DFT results

hybrid DFT (HSE06) predicts that the H$_{i}$–O$_{i}$ pair in diamond-cubic Ge (in its lowest form at each charge) has a lowest principal value of the elastic dipole (positive if it expands the crystal) (charge +1, Fermi level at the valence band top) of 4.3 eV, a middle principal value of the elastic dipole (positive if it expands the crystal) (charge +1, Fermi level at the valence band top) of 5.1 eV and a highest principal value of the elastic dipole (positive if it expands the crystal) (charge +1, Fermi level at the valence band top) of 16.8 eV.
DFT (r2SCAN) gives an O atom (bonded to 1 In and 2 Zn; 4.00 Å from the defect) at an O vacancy (charge 0; the missing O was bonded to 3 In; nearest metals In at 1.9 Å, In at 2.0 Å, In at 3.0 Å, Zn at 3.3 Å and In at 3.6 Å) in low-density a-InGaZnO$_4$ model with ρ = 4.75 g·cm⁻³ (remark: such values missed their lab check; a learned potential made the glass; the sign means little, as η is near 1) a quadrupole coupling C_Q of ¹⁷O of -3.92 MHz and a field-gradient asymmetry η of 0.99.
scalar-relativistic r²SCAN predicts that an isolated pair of neutral Cl and As atoms (lowest electronic state found, head-on collision, by centre-of-mass energy) (remark: not checked against measurements) has a distance of closest approach (at 1000 eV) of 0.516 Å and a distance of closest approach (at 3000 eV) of 0.3422 Å.
ωB97M-V without VV10//ωB97X-D3(BJ) gives gaseous SbMe2(NCO) (name: (isocyanato)dimethylantimony) (remark: not checked against measurements) a mean static electronic polarizability of 13.5 Å³.
RPBE//rev-vdW-DF2 predicts that ring-opening reaction of cyclo[C(CHC)CCCHCH]* to adsorbed CCHCHC(C)CHC over Ru(0001) (remark: not checked against measurements) has a reaction energy (each species adsorbed separately) of -0.79 eV.
PBE0-D3(BJ)/SMD//B3LYP-D4 with 12 explicit outer waters gives [Ru(OH)$_3$(H$_2$O)$_3$]⁺ + H⁺ + e⁻ = [Ru(OH)$_2$(H$_2$O)$_4$]⁺ (aqueous) (remark: the method's mean absolute error on like measurements is 0.19 V) a standard reduction potential vs SHE of 0.89 V.
rev-vdW-DF2 predicts that TaCl* + H* → Ta* + HCl* on an Al-terminated Al$_3$Ta(110) slab (remark: this method missed its lab check; a lower minimum lies just before the saddle; the top lies below the separated reactants or products) has an activation barrier from the separately adsorbed reactants of 2.03 eV.
PBEsol on r²SCAN+rVV10 geometries gives La substituting for Hf paired with an O vacancy at the 180° domain wall on (010) in polar orthorhombic (Pca2₁) HfO$_2$ (with the tetragonal pattern kept and the polar layers in register, charge +1, defect at (0, 0, 0) and (0.25, -0.25, 0.25) of the non-polar parent's cell, 3-fold O site, one defect per 53 Å² of wall, wall moving with oxygen staying in its cation tetrahedron) (remark: not checked against measurements) a barrier for the same area of wall without the defect of 0.234 eV.
r²SCAN+rVV10 predicts that the band of the bend of OH bonded to two Hf (the lower in wavenumber of 2 such; 3 modes per cell) on (-111) facet of monoclinic HfO$_2$ hydroxylated to 2.3 terminal and 2.3 bridging OH sites per nm² (1.3 nm² cell) (remark: not checked against measurements) has an infrared intensity (per cell, field normal to the surface) of 110 km/mol.
RPBE//r²SCAN+rVV10 gives 3-hexyne adsorbed on pristine Pt(111) (1.07 nm² cell) (remark: not checked against measurements; its electronic state is in doubt) a molecular adsorption energy (negative if bound) of -1.31 eV.
ωB97M-V//ωB97X-D3(BJ) predicts that the gas-phase dissociative electron attachment e⁻ + SnH3(NMe2) → SnH3⁻ + NMe2 (remark: not checked against measurements) has a thermochemical threshold energy at 0 K of 0.65 eV.
B2GP-PLYP-D3(BJ)//ωB97X-D3(BJ) predicts that gaseous ZrCl3Br (name: bromotrichlorozirconium) has a vertical ionization energy of 11.24 eV.
rev-vdW-DF2 predicts that the CsCl-type NiAl(110) / one sheet of 2H-MoS2 / CsCl-type NiAl(110) junction (listed from the bottom up, matched at 9:12:9 surface cells, strained by up to 1.7%, each crystal's close-packed rows turned from the last one's by 14° then 14°, taking the sheet's zigzag rows) (remark: the same calculation in r2SCAN missed its lab check; an idealized interface) has a work of adhesion (between the 2H-MoS2 and the upper NiAl) of 0.64 J/m².
a collision-limit estimate on PBE0-D3(BJ) predicts that the gas-phase reaction TaCl4(iPr-amd) → TaCl4 + iPr-amd (iPr-amd: N,N'-diisopropylacetamidinato) (remark: not checked against measurements) has a log10 of an upper bound on the high-pressure rate constant in s⁻¹ (200 °C) of -20.8, a log10 of an upper bound on the high-pressure rate constant in s⁻¹ (300 °C) of -13.5 and a log10 of an upper bound on the high-pressure rate constant in s⁻¹ (400 °C) of -8.3.
r²SCAN+rVV10 gives the 90° head-to-tail DW on (101) in o-ZrO$_2$ (Pca2_1) (a twin that exchanges a and c, by the operation (c,-b,a)) (remark: not checked against measurements) a calculated band gap (of a single domain, on the supercell's k-mesh) of 4.40 eV, a calculated band gap (with the walls, on the supercell's k-mesh) of 4.09 eV, a valence band edge relative to a single domain's of 0.24 eV, a conduction band edge relative to a single domain's of -0.07 eV and a size of the potential step across the wall of 0.22 eV.
r²SCAN ΔSCF on r²SCAN+rVV10 geometries predicts that a C atom (in C2H6N; bonded to 3 H and N; one of 2 alike) of the adsorbed product of the step Ti(NMe2)4 → Ti(NMe2)3* + NMe2* on bare Mo(110) surface (coverage 0.89 per nm²) (remark: not checked against measurements; the product may have lower forms) has a core-level C 1s binding-energy shift (relative to C bonded to 3 H and N in gaseous Ti(NMe2)4, after adding the adsorbate-free surface's work function) of -0.76 eV, an initial-state part of the C 1s shift (relative to C bonded to 3 H and N in gaseous Ti(NMe2)4, after adding the adsorbate-free surface's work function) of 1.57 eV and a final-state (screening) part of the C 1s shift (relative to C bonded to 3 H and N in gaseous Ti(NMe2)4, after adding the adsorbate-free surface's work function) of -2.33 eV.